HSE06 (partly with r²SCAN force constants) + T-matrix run on monoclinic gallium oxide, Pd atom occupying a Ga lattice site, defect with net charge +1 on a six-coordinate (octahedral) Ga site (remark: not checked against measurements; the defect's scattering is probably a little low; a charged defect's resonance can depend on the cell's size) finished: lowest resonant phonon-scattering frequency (sharp or broad, from the scattering phase shifts) = 5.0 THz
r²SCAN-D4//ωB97X-D3(BJ) run on reactant complex of the gas-phase protolysis Mo((CH3)3CN)2Cl2 + N2H4 → Mo((CH3)3CN)2(NH2NH)Cl + HCl, S = 0 (remark: not checked against measurements) finished: enthalpy at 298 K relative to the separated reactants = -76.8 kJ/mol
PBEsol ΔSCF on r²SCAN geometries run on 4H-silicon carbide, complex formed by a Cl atom occupying a C lattice site and a Sc atom occupying a Si lattice site, 4H polytype, charge +2, on the C site with 4 Si at 1.89 Å and the Si site with 4 C at 1.88 to 1.89 Å, atom: Sc with 4 C at 2.06 to 2.33 Å, 1 Cl at 2.49 Å and 3 Si at 2.66 to 2.67 Å, part of the defect (remark: such values missed their lab check, which had only other elements) finished: core-level Sc 2p binding-energy shift (relative to Sc on Si's site at charge -1) = 0.99 eV
harmonic transition-state theory on r²SCAN+rVV10//rev-vdW-DF2 run on the reaction Ni(CO)4* → Ni(CO)3* + CO* on Si-terminated NiSi2(111) precovered with 5.2 H per nm², 1.15 nm² cell (remark: the same calculation in rev-vdW-DF2 missed its lab check on clean surfaces' barriers; an adsorbed state may be short-lived; may be too fast, as any rise to the separated fragments isn't counted) finished: log10 of the forward rate constant in s⁻¹ (200 °C) = 9.4, log10 of the forward rate constant in s⁻¹ (300 °C) = 9.8, log10 of the forward rate constant in s⁻¹ (400 °C) = 10.0
rev-vdW-DF2 run on ML SnS₂ atop polar ML CuBiP₂S₆, SnS₂(√3×√3)/polar layer(1×1), interlayer twist 30°, polar layer strained to commensurability, its Cu-free face at the interface, its dipole away from the interface (remark: not checked against measurements; this method probably binds layers somewhat too strongly) finished: interlayer binding energy = 16.17 meV/Å²
DFT (r2SCAN) run on α-quartz SiO2 [P3221], C on Si's site next to interstitial H, net spin 1 μB at charge 0 and 0 μB at charge -1, in a metastable form at charge -1 (remark: it has rearranged away from the named sites; one charge is never the lowest (negative U); such values missed their lab check) finished: emission width at 0 K (hole capture at charge -1) = 0.76 eV
r²SCAN+rVV10//rev-vdW-DF2 run on reaction NiO(tmeda)* → Ni(tmeda)* + O* on Ni(111), tmeda: tetramethylethylenediamine (remark: this method puts whole depositions too far uphill) finished: reaction energy (each species adsorbed separately) = 0.10 eV
r²SCAN on HSE06 geometries run on zincblende gallium phosphide, complex formed by an O atom occupying a P lattice site and a Si atom occupying a Ga lattice site, q = -1, S = 1/2, approximately C1 symmetry (remark: this charge is never the stable one) finished: net spin on all the Ga atoms = 0.58 electrons, net spin on all the O atoms = 0.03 electrons, net spin on all the P atoms = 0.39 electrons, net spin on all the Si atoms = 0.01 electrons
binary-encounter-Bethe (BEB) theory on Hartree-Fock orbitals with an ωB97M-V threshold run on gaseous Re(OH)4, name: tetrahydroxorhenium (remark: not checked against measurements; its ionization threshold is unsure) finished: total electron-impact ionization cross section at 10 eV = 0.0768 Å², total electron-impact ionization cross section at 12 eV = 0.288 Å²
rev-vdW-DF2 run on clean Mo(110), band of the skeletal bend at C bonded to two C, Mo and N (mixed with the skeletal bend at CH bonded to two C and two Mo; the 2nd highest in wavenumber of 3 such; one mode per cell) at the reacting site after the step aniline → NHPh* + H* (aniline dissociates at a bond to H), 1.1 nm² surface cell (remark: such values missed their lab check in r2SCAN+rVV10; the product may have lower forms) finished: harmonic wavenumber = 567 cm-1
LAK on r²SCAN geometries run on amorphous In-Ga-Zn-O (In:Ga:Zn = 2:1:3), O atom (bonded to 2 In and 1 Zn; 3.86 Å from the defect) at interstitial H (charge +1; as a hydroxyl; nearest metals Zn at 2.2 Å, Zn at 2.4 Å, Zn at 2.4 Å, Zn at 2.5 Å and Zn at 3.2 Å) (remark: such values missed their lab check; a learned potential made the glass; includes a lasting rearrangement of the glass) finished: quadrupole coupling C_Q of ¹⁷O = -1.89 MHz
DFT (r2SCAN) run on a-Ga-Zn-O (cation ratio Ga:Zn = 1:1), Ga atom (bonded to 4 O; 3.83 Å from the defect) at an O vacancy holding one H (charge +1; as H on metal; the missing O was bonded to 2 Ga and 1 Zn; nearest metals Ga at 1.8 Å, Ga at 1.9 Å, Zn at 2.6 Å, Zn at 2.9 Å and Ga at 3.3 Å) (remark: such values missed their lab check; a learned potential made the glass) finished: quadrupole coupling C_Q of ⁷¹Ga = 9.4 MHz, field-gradient asymmetry η = 0.87
r²SCAN ΔSCF on r²SCAN+rVV10 geometries run on bare (111) surface of cubic bixbyite Y₂O₃, surface Y atom (bonded to 5 O, and to Cl of the adsorbate; 1.1 Å below the adsorbate-free surface's top heavy atom; Y-O 2.17 to 2.31 Å, Y-adsorbate Cl 2.74 Å; one of 4 alike) beside reacted HfCl4 (split into Cl3Hf (on O and Y) and Cl (on Y)), coverage 0.52 × 10¹⁴ cm⁻² (remark: its lab check passed, but had no case like this; its calibration, in a metal, may not carry over; other products may be lower; less sure for a transition metal in a compound) finished: core-level Y 3d5/2 binding energy (from the vacuum level of the adsorbate-free surface, calibrated to one measured line) = 160.89 eV
LAK on r²SCAN geometries run on amorphous In-Ga-Zn oxide (In:Ga:Zn = 10:1:1), In atom (bonded to 5 O; to 6 O without the defect; 2.32 Å from the defect) at an O vacancy holding two H (charge +2; as one H on metal and a hydroxyl; the missing O was bonded to 2 In and 1 Ga; nearest metals Ga at 1.8 Å, In at 2.0 Å, In at 2.3 Å, In at 3.2 Å and In at 3.5 Å) (remark: such values missed their lab check, which had only other elements; a learned potential made the glass) finished: quadrupole coupling C_Q of ¹¹⁵In = -259 MHz
PBEsol on HSE06 geometries run on wurtzite GaN [P63mc], Ag on Ga's site, charge -1, spin 1/2, about C3v symmetry, nucleus: N with 3 Ga at 1.88 to 1.90 Å and 1 Ag at 2.20 Å, 3.53 Å from the atom with the most spin, mean of 3 alike finished: isotropic ¹⁴N hyperfine coupling a = 2.42 MHz, axial ¹⁴N hyperfine coupling b (A∥ = a + 2b) = 3.36 MHz, quadrupole coupling eQVzz/h of ¹⁴N = -0.97 MHz, net spin on the atom (in its Voronoi cell) = 0.069 electrons
PW6B95-D3(BJ)//ωB97X-D3(BJ) run on the reactant complex of the gas-phase protolysis Al(CH3)2F + HF → Al(CH3)F2 + CH4, singlet (remark: not checked against measurements) finished: enthalpy at 298 K relative to the separated reactants = -46.9 kJ/mol
DFT (r2SCAN) run on monoclinic HfO₂(1̄11) after fluorination to a coverage of 18.3 F/nm², one impact of a neutral 25 eV Br atom, normal incidence, impact parameter 1.14 Å to F (1.0 Å above the top) and 1.30 Å to Hf (0.5 Å below the top), slab at 0 K, at the instant of peak force on the projectile (remark: not checked against measurements; one trajectory, not a mean) finished: potential energy (relative to the slab at rest and the projectile far away) = 11.48 eV
ωB97M-V//ωB97X-D3(BJ) run on gas-phase dissociation MnCp(CO)(SMe2)⁺ → MnCp(SMe2)⁺ + CO (remark: not checked against measurements; a ground state's spin is unsure) finished: dissociation energy at 0 K = 0.35 eV
DFT (r2SCAN) run on P-substituted CdTe (F-43m, 1.56% P occupancy on the Te site, 2.3×10²⁰ cm⁻³), neutral impurity centers of point symmetry -43m, periodically repeated, lattice vectors from the r2SCAN+rVV10 pristine crystal (remark: not checked against measurements) finished: mean nearest-neighbor distance of P = 2.501 Å, displacement of P from the lattice site = 0.00 Å, mean nearest-neighbor distance of the replaced atom in the undoped host = 2.822 Å
harmonic transition-state theory on rev-vdW-DF2 run on the reaction Al(CH3CH(CH2)CH3)3* → Al(CH3CH(CH2)CH3)2* + CH3CH(CH2)CH3* on Al/Ni-terminated NiAl(110) precovered with 1.8 dmap per nm², 1.64 nm² cell, dmap: 1-dimethylamino-2-propoxide (remark: this method missed its lab check on clean surfaces' barriers; the layer rearranges into a higher form than its reference, and a lower one may exist; the search may have missed a lower arrangement of the layer; any barrier to entering the layer is left out; may be too fast, as any rise to the separated fragments isn't counted) finished: log10 of the reaction probability per collision from the gas (300 °C, if the layer doesn't block it) = -8.3
LAK on r²SCAN geometries run on a-In-Ga-O (cation ratio In:Ga = 2:1), O atom (bonded to 2 In and 2 Ga at 1.97 to 2.38 Å), quenched sample no. 8, free of defects (remark: such values missed their lab check; a learned potential made the glass) finished: quadrupole coupling C_Q of ¹⁷O = 2.97 MHz
hybrid DFT (HSE06) run on alpha-Al2O3 [R-3c], F on O's site next to Hf on Al's site, charge -1, spin 1/2, about C1 symmetry, nucleus: Al with 1 F at 1.76 Å and 5 O at 1.93 to 2.01 Å, 3.01 Å from the atom with the most spin (remark: the isotropic part lacks core polarization) finished: isotropic ²⁷Al hyperfine coupling a = 67.2 MHz, axial ²⁷Al hyperfine coupling b (A∥ = a + 2b) = 6.04 MHz
r²SCAN with HSE06 band edges run on cubic calcium fluoride, Au atom occupying a Ca lattice site (remark: spin-orbit coupling matters here, and is left out; less sure for a partly filled d or f shell; the carriers may be the host's own; a charge may not be stable; the host's gap may be too narrow; this method missed its lab check) finished: transition level above valence band (+2/+1) = 1.11 eV, transition level below conduction band (+2/+1) = 8.33 eV
PBEsol ΔSCF on r²SCAN+rVV10 geometries run on TiN(111) slab capped by a complete layer of NH in place of the next N plane, surface N atom (bonded to H and 3 Ti, and to In of the adsorbate; 0.1 Å above the adsorbate-free surface's top heavy atom) beside the adsorbed product of the step N-H* + InMe3 → N-InMe2* + CH4, coverage 1.08 × 10¹⁴ cm⁻² (remark: its lab check passed, but had no case like this; an idealized termination; the product may have lower forms) finished: core-level N 1s binding energy (from the Fermi level, calibrated to one measured line) = 397.17 eV, core-level N 1s binding-energy shift (relative to the substrate's own line) = -0.27 eV
r²SCAN+rVV10 run on clean anatase TiO₂(101), Ru atom (bonded to 4 O) of intact adsorbed RuO4, coverage 0.86 × 10¹⁴ cm⁻² finished: shortest bond length Ru-O = 1.67 Å, longest bond length Ru-O = 1.70 Å, height above the adsorbate-free surface's top heavy atom = 2.3 Å
harmonic transition-state theory on optB88-vdW//rev-vdW-DF2 run on surface step SiHOC(CF₃)(CHC(CF₃)(O))* → SiOC(CF₃)(CHC(CF₃)(O))* + H* on the Cu(111) surface (remark: the same calculation in rev-vdW-DF2 missed its lab check on barriers; a lower path, on which other bonds change too, may exist) finished: log10 of the forward rate constant in s⁻¹ (200 °C) = 6.3, log10 of the forward rate constant in s⁻¹ (300 °C) = 7.6, log10 of the forward rate constant in s⁻¹ (400 °C) = 8.4, log10 of the backward rate constant in s⁻¹ (300 °C, per site at unit coverages) = 9.8
HSE06 ΔSCF on r²SCAN geometries run on amorphous In-Ga-Zn-O (In:Ga:Zn = 3:2:1), O atom (neighbours Ga at 1.95 Å (which has 4 O), Zn at 2.04 Å (4 O), In at 2.20 Å (5 O), In at 2.29 Å (7 O); 2.91 Å from the defect) at an O vacancy holding one H (charge -1; as H on metal; the missing O was bonded to 1 In, 1 Ga and 2 Zn; nearest metals Ga at 1.8 Å, Zn at 1.8 Å, In at 2.4 Å, Zn at 2.4 Å and Ga at 2.6 Å) (remark: not checked against measurements; a learned potential made the glass; it may ionize in a larger cell; metals trap two of the electrons, and in HSE06 such forms are almost never as stable as charge +1; without the cell's charged background, about 0.2 eV higher per unit of positive charge) finished: core-level O 1s binding-energy shift (relative to its element's mean in the defect-free film) = 0.07 eV
DFT (r2SCAN) run on a-Ga-Zn-O (cation ratio Ga:Zn = 5:1), Ga atom (bonded to 6 O; 3.70 Å from the defect) at an O vacancy with one H 2.0 Å away (charge -1; as H on metal; the missing O was bonded to 3 Ga; the metals nearest to the vacant site are Ga at 1.2 Å, Ga at 1.5 Å, Ga at 2.9 Å, Ga at 3.3 Å and Ga at 3.5 Å) (remark: not checked against measurements; a learned potential made the glass; metals trap two of the electrons; includes a lasting rearrangement of the glass; without the cell's charged background, about 0.2 eV higher per unit of positive charge; with the core hole its sign may differ) finished: initial-state Ga 1s binding-energy shift (relative to its element's mean in the defect-free film) = 0.06 eV, initial-state Ga 1s binding-energy shift (relative to the same atom without the defect) = -0.21 eV
LAK on r²SCAN geometries run on a-In-Ga-O (cation ratio In:Ga = 1:1), H atom (of a hydroxyl; nearest O at 0.977 and 2.13 Å; its O has Ga at 2.06 Å (which has 5 O), In at 2.24 Å (4 O), In at 2.30 Å (5 O)) at interstitial H (charge -1; as a hydroxyl; nearest metals Ga at 2.6 Å, In at 2.7 Å, In at 2.9 Å, In at 2.9 Å and Ga at 2.9 Å) (remark: such values missed their lab check, which had only other elements; a learned potential made the glass; metals trap two of the electrons, and in HSE06 such forms are almost never as stable as charge +1) finished: quadrupole coupling C_Q of ²H = 0.261 MHz, field-gradient asymmetry η = 0.03
harmonic transition-state theory on rev-vdW-DF2 run on Al(CH₃)₂ClI* → Al(CH₃)₂I* + Cl* on Al/Cu-terminated η2-CuAl(001) (axes b < c < a) (remark: this method missed its lab check on barriers) finished: log10 of the forward rate constant in s⁻¹ (200 °C) = 6.0, log10 of the forward rate constant in s⁻¹ (300 °C) = 7.1, log10 of the forward rate constant in s⁻¹ (400 °C) = 7.9, log10 of the backward rate constant in s⁻¹ (300 °C, per site at unit coverages) = 5.2
TASK run on H atom in an interstitial position near the boundary between monoclinic HfO₂(001) and amorphous SiO₂, depth of 0.2 Å in amorphous SiO₂ from interface 2, 1 O neighbor(s) in charge state +2, 1 Hf and 1 Si neighbor(s) in charge state -1 (remark: one site in one model; shallow levels aren't counted) finished: stable charge with the Fermi level at the VBM of monoclinic HfO2 = 1 e, stable charge with the Fermi level at the CBM of monoclinic HfO2 = -1 e
r²SCAN+rVV10 run on HfN (100) surface, bare before adsorption, with 7.4 × 10¹⁴ F atoms/cm² adsorbed, reaction HF(g) → F(surface) + 1/2 H2(g), 0.81 nm² supercell (remark: not checked against measurements; r2SCAN+rVV10's magnetism here may be an artefact) finished: mean reaction energy (from zero up to this coverage) = -2.53 eV